First-principles data

formula; theory; valence band offset of the film with respect to the substrate [eV]; conduction band offset of the film with respect to the substrate [eV]
cubic SrS(100)/cubic LaP(100) heterojunction; r2SCAN+rVV10 with HSE06 band edges; -1.97; 1.37
orthorhombic Li2PdO2(001)/cubic Si(111) heterojunction, lattice match 4; r2SCAN+rVV10 with HSE06 band edges; -1.02; 1.11
monoclinic ZnWO4(110)/cubic ZrO2(110) heterojunction; r2SCAN+rVV10 with HSE06 band edges; -0.530; -1.18
tetragonal La2O2Te(102)/rhombohedral NaLuS2(10-14) heterojunction; r2SCAN+rVV10 with HSE06 band edges; 1.15; 0.524
cubic PbTe(100)/cubic AlP(110) heterojunction; r2SCAN+rVV10 with HSE06 band edges; 0.702; -1.18
hexagonal BN(0001)/orthorhombic BaSiO3(001) heterojunction; r2SCAN+rVV10 with HSE06 band edges; 1.09; 0.147
cubic GaP(110)/fluorite CaF2(110) heterojunction, lattice match 4; r2SCAN+rVV10 with HSE06 band edges; 5.35; -1.93
R-3m Bi2Te2S(0001) on Pbca HfO2(010); r2SCAN+rVV10 with HSE06 band edges; 2.73; -3.05